Calculated properties

Task: estimate the r²SCAN result for Ca2LuRuO6 [C2/m, #12].
Answer: net magnetic moment 0.3 μB/atom

Task: estimate the HSE06 result for MoMn2Al5 [I4/mmm, #139].
Answer: net magnetic moment 0.8 μB/atom

Task: estimate the PBEsol result for CoAs2O6 [P-31m, #162].
Answer: net magnetic moment 0.3 μB/atom

Q: What does LDA (VWN) give for MnAl [Pm-3m] (+2.4% biaxial strain in the (001) plane)?
A: The net magnetic moment is 0.9 μB/atom.

Q: What does PBEsol give for TaTiCo6 [Pmm2, #25] (under biaxial strain of +1% in the (001) plane)?
A: The net magnetic moment is 0.6 μB/atom.

Task: estimate the HSE06 result for CrMn2Pt [Fm-3m] (remark: doubtful: the cells may be in different spin or electronic states, so their differences needn't come from the stated change).
Answer: net magnetic moment 3.2 μB/atom

Task: estimate the LDA result for VMoMnGe [F-43m] (remark: not the ground state).
Answer: net magnetic moment 0.0 μB/atom

Q: What does LDA give for Mn3B [Pnma, #62] (remark: doubtful)?
A: The net magnetic moment is 0.1 μB/atom.

Task: estimate the AM05 result for MgMnSe2 [P-4m2] (+2% biaxial strain in the (001) plane).
Answer: net magnetic moment 1.2 μB/atom

Q: What does r²SCAN give for LaMnGe [P4/nmm, #129] (under uniaxial strain of +1% in the [001] direction) (remark: doubtful: it relaxed to a cell whose proportions differ from the given one's by over 8%)?
A: The net magnetic moment is 1.3 μB/atom.

Q: What does LDA give for UPb2 [Cmmm, #65]?
A: The net magnetic moment is 0.8 μB/atom.

Q: What does MS-B86bl give for Ti3WRu3Co [P4mm]?
A: The net magnetic moment is 0.3 μB/atom.

Q: What does PBEsol give for UNiGa5 [P4/mmm, #123] (remark: not the ground state)?
A: The net magnetic moment is 0.1 μB/atom.

Q: What does WC give for Ca2MnBiO6 [C2/m, #12] (under uniaxial strain of -2.4% in the [010] direction)?
A: The net magnetic moment is 0.3 μB/atom.

Q: What does r²SCAN give for Cd2Fe3Ge [R-3m]?
A: The net magnetic moment is 1.2 μB/atom.

Task: estimate the r²SCAN+SOC result for NdSF [P4/nmm].
Answer: net magnetic moment 1.0 μB/atom